Computed values

At the r²SCAN level, the (110) surface of L10 NiPd (space group P4/mmm) shows a γ_surf of 1.92 J/m^2.
At the r²SCAN level, the (122) orthorhombic Ni2FeV3Si3 surface (space group Amm2) shows a γ_surf of 2.36 J/m^2.
At the r²SCAN level, the (0001) hexagonal GaMn4Sb surface (space group P-6m2) shows a γ_surf of 0.89 J/m^2.
According to r²SCAN, the (110) triclinic HgSiS2F6 surface (space group P-1) has a γ_surf of 0.07 J/m^2.
According to r²SCAN, the (210) rutile niobium dioxide surface (space group P42/mnm) has a γ_surf of 1.21 J/m^2.
According to r²SCAN, the (111) tetragonal Al2Co4FeZr surface (space group P4/mmm) has a γ_surf of 2.41 J/m^2.
At the r²SCAN level, the (11-20) rhombohedral Ga3Co7Cr4 surface (space group R-3m) shows a γ_surf of 2.28 J/m^2.
According to r²SCAN+rVV10, the (221) tetragonal VCs4S4 surface (space group P42/nmc) has a γ_surf of 0.31 J/m^2.
According to r²SCAN, the (103) orthorhombic AlMnSi surface (space group Pnma) (no spin) has a γ_surf of 2.28 J/m^2.
At the r²SCAN level, the (101) orthorhombic NiFeSi surface (space group Pnma) shows a γ_surf of 2.06 J/m^2.
At the r²SCAN level, the (221) surface of ScNi4S2 (space group P42/mnm) (no spin) shows a γ_surf of 1.09 J/m^2.
According to PBEsol, the (110) surface of La2CuIn (space group Fm-3m) has a γ_surf of 0.77 J/m^2.
At the r²SCAN level, the (104) tetragonal Co3CrSm2Si4 surface (space group P-4m2) shows a γ_surf of 1.69 J/m^2.
According to r²SCAN, the (110) orthorhombic NiAg2F4 surface (space group Pbam) has a γ_surf of 0.61 J/m^2.
At the r²SCAN+rVV10 level, the (310) tetragonal Co5Mo4LiGe5 surface (space group I-4) (no spin) shows a γ_surf of 2.80 J/m^2.
According to r²SCAN, the (111) surface of K3MgHf2Ti2Te10 (space group P-1) has a γ_surf of 0.28 J/m^2.
At the r²SCAN+rVV10 level, the (110) surface of Cs2CaTe2 (space group Ibam) shows a γ_surf of 0.25 J/m^2.
At the r²SCAN level, the (210) surface of Tl2RaGeTe4 (space group P-421c) (remark: perhaps lowered by a distortion) shows a γ_surf of 0.23 J/m^2.
According to r²SCAN, the (201) monoclinic Mn8Nb3Zr surface (space group Cm) has a γ_surf of 2.26 J/m^2.
According to r²SCAN+U, the (10-12) surface of Ca2VO3 (space group P-3m1) has a γ_surf of 0.92 J/m^2.
According to r²SCAN+rVV10, the (10-17) surface of Sn2TeS (space group R-3m) has a γ_surf of 0.35 J/m^2.
At the r²SCAN+rVV10 level, the (210) monoclinic C2SO4F4 surface (space group P21/c) shows a γ_surf of 0.11 J/m^2.
According to r²SCAN, the (10-1) surface of BeSnAsP (space group Cc) has a γ_surf of 0.95 J/m^2.
At the r²SCAN level, the (001) surface of La2FeTiPN3 (space group P4/nmm) shows a γ_surf of 1.13 J/m^2.
According to r²SCAN, the (0001) hexagonal RhYSb surface (space group P63mc) has a γ_surf of 1.32 J/m^2.
According to r²SCAN, the (100) orthorhombic RhSr2O5 surface (space group P212121) has a γ_surf of 0.86 J/m^2.
At the r²SCAN level, the (1-10) surface of Nb2V5O10 (space group P-1) shows a γ_surf of 1.18 J/m^2.
At the r²SCAN+rVV10 level, a (401) slab of monoclinic As2Se3 (arsenic triselenide) (space group C2/m) shows a γ_surf of 0.22 J/m^2.
At the r²SCAN+rVV10 level, the (100) monoclinic NiMnTiHfSi2 surface (space group P21/m) shows a γ_surf of 2.88 J/m^2.
At the r²SCAN+rVV10 level, the (110) surface of Cs8Pb3Sn2S4 (space group P1) shows a γ_surf of 0.19 J/m^2.
According to r²SCAN, the (113) orthorhombic Bi3Pd5Ba surface (space group Cmcm) has a γ_surf of 0.71 J/m^2.
At the r²SCAN+U level, a (301) slab of tetragonal FePO4 (iron phosphate) (space group I41/amd) shows a γ_surf of 0.71 J/m^2.